With r2SCAN, we obtain for MoLa3O6 [P21/c, monoclinic] an E_f of -3.14 eV/atom.
Calculations on Sc3B4C [C2/m, monoclinic] with r2SCAN yield an atomisation energy per atom of 6.33 eV/atom and a density of states at the Fermi energy of 0.303 per eV per atom.
With r2SCAN, we obtain for ScBeSrBO5 [Cm, monoclinic] a net spin moment of 0.00 μB per atom.
Calculations on Fe3VZr2 [P63/mmc, hexagonal] with PBEsol yield a rigidity modulus of 61 GPa and a Young's modulus of 165 GPa.
Calculations on ScNi2ErO5 [P-1, triclinic] with r²SCAN+U yield a mass per unit volume of 7.16 g cm⁻³ and an energy above the convex hull of competing phases of 41 meV/atom.
Calculations on WHfZnO6 [Pbcn, orthorhombic] (start: r²SCAN) with GW (G₀W₀@r²SCAN) yield a calculated bandgap energy of 5.30 eV.
With HSE06, we obtain for WBe2MgN4 [I-42m, tetragonal] a calculated bandgap energy of 4.08 eV.
Calculations on SnIn2S5 [P-1, triclinic] with r²SCAN+rVV10 yield an average volume per atom of 23.9 A^3/atom.
With r²SCAN+U+rVV10, we obtain for IrRuO5 [C2221, orthorhombic] a mass per unit volume of 8.44 g cm⁻³, an energy above the convex hull of competing phases of 97 meV/atom and a density of states at the Fermi energy of 0.45 per eV per atom.
Calculations on Hf3Mn2RuO [F-43m] (double counting: fixed, bands: r2scan, kelvin: 600) with r²SCAN+DMFT at 600 K with a fixed double counting yield a magnetic-ion PDOS normalized to the total DOS at the poorer DMFT gap edge (0 when the gap is absent or determined by a wide band) of 0.00 %.
With r²SCAN+rVV10, we obtain for Sc2GeSe5 [Imm2, orthorhombic] a mass per unit volume of 4.72 g cm⁻³, an energy above the convex hull of competing phases of 36 meV/atom and an atomisation energy per atom of 4.56 eV/atom.
With r²SCAN+rVV10, we obtain for Tm2Ge3Te6 [C2] a mass per unit volume of 6.58 g cm⁻³.